Calculated properties

We ran r2SCAN meta-GGA on a GaGeSi3As(111) slab in P212121 (remark: may be polar) and found that its surface energy γ is 1.1 J m⁻².
When the (100) surface of MgZn4Te5 in I-4 is calculated with r2SCAN meta-GGA, the surface energy γ is 0.4 J m⁻².
When the (0001) surface of SrFe4O7 in P312 is calculated with r2SCAN meta-GGA, the surface energy γ is 1.1 J m⁻².
When the (001) surface of GaNb3S6 in Cm is calculated with r2SCAN meta-GGA (remark: perhaps lowered by a distortion), the surface energy γ is 0.1 J m⁻².
We ran r2SCAN meta-GGA on a Mg2PtHg(100) slab in Fm-3m and found that its surface energy γ is 0.8 J m⁻².
We ran r²SCAN+rVV10 on a Na2InGaSn4(10-1) slab in P21 (remark: may be polar) and found that its surface energy γ is 0.7 J m⁻².
When the (10-12) surface of Rb3Au3Zn4 in P-3m1 is calculated with r2SCAN meta-GGA, the surface energy γ is 0.5 J m⁻².
When a V2Be3Zn(10-10) slab in P63/mmc is calculated with DFT (PBEsol), the surface energy γ is 2.8 J m⁻².
When a CS2(101) slab in Cmce is calculated with r²SCAN+rVV10, the surface energy γ is 0.1 J m⁻².
When an alpha-MgAgSb(100) slab is calculated with r²SCAN+rVV10 (remark: may be polar), the surface energy γ is 0.8 J m⁻².
We ran r²SCAN+U on a BaLaFeO4(001) slab in I4mm (remark: may be polar) and found that its surface energy γ is 0.9 J m⁻².
We ran r2SCAN meta-GGA on a KSr3Ta4O12(211) slab in Im-3 and found that its surface energy γ is 1.4 J m⁻².
When a wurtzite GaSb(21-30) slab in P63mc is calculated with r2SCAN meta-GGA, the surface energy γ is 0.5 J m⁻².
When an Al2H3F3(011) slab in P1 is calculated with r2SCAN meta-GGA, the surface energy γ is 0.7 J m⁻².
When the (100) surface of Ca2OBr2 in P21/c is calculated with r2SCAN meta-GGA, the surface energy γ is 0.2 J m⁻².
When a Na13Sc2As3(0001) slab in P-3m1 is calculated with r2SCAN meta-GGA, the surface energy γ is 0.1 J m⁻².
When a BiNb3O9(100) slab in Pc is calculated with r2SCAN meta-GGA, the surface energy γ is 0.9 J m⁻².
When a Mo2B(310) slab in I4/m is calculated with r2SCAN meta-GGA, the surface energy γ is 3.3 J m⁻².
We ran r2SCAN meta-GGA on a BeGeAs2(116) slab in I-42d and found that its surface energy γ is 1.0 J m⁻².
When a Zr4CN3(01-11) slab in P-3m1 is calculated with r2SCAN meta-GGA, the surface energy γ is 2.2 J m⁻².
When a Ca2Mg2AlON3(11-20) slab in P3m1 is calculated with r2SCAN meta-GGA, the surface energy γ is 1.6 J m⁻².
We ran r2SCAN meta-GGA on the (101) surface of PbTa2O6 in Pnma and found that its surface energy γ is 0.7 J m⁻².
When a Sr2Cu3Zn8Al6(0001) slab in R-3m is calculated with DFT (PBEsol), the surface energy γ is 1.1 J m⁻².
When a Sr5Ge2N6(10-1) slab in C2/m is calculated with r2SCAN meta-GGA (remark: perhaps lowered by a distortion), the surface energy γ is 0.8 J m⁻².
We ran r²SCAN+rVV10 on the (11-21) surface of SnTe in P63mc and found that its surface energy γ is 0.4 J m⁻².
We ran r2SCAN meta-GGA on a MgTi4GeN4(10-16) slab in P63/mmc and found that its surface energy γ is 2.1 J m⁻².
We ran r2SCAN meta-GGA on the (011) surface of DyAlB4 in Pbam and found that its surface energy γ is 2.2 J m⁻².
We ran r2SCAN meta-GGA on the (001) surface of GdAlNb2O6 in C2 (remark: may be polar) and found that its surface energy γ is 1.6 J m⁻².
We ran r²SCAN+rVV10 on a TlSb2I3(10-1) slab in C2/m and found that its surface energy γ is 0.2 J m⁻².
When the (20-23) surface of ScHfB4 in P6/mmm is calculated with r2SCAN meta-GGA, the surface energy γ is 3.1 J m⁻².
When a Mg2NTe(0001) slab in P63/mmc is calculated with r2SCAN meta-GGA, the surface energy γ is 0.1 J m⁻².
When a Nb2FeOsSb2(201) slab in P-4m2 (without spin polarization) is calculated with r2SCAN meta-GGA (remark: may be polar), the surface energy γ is 2.1 J m⁻².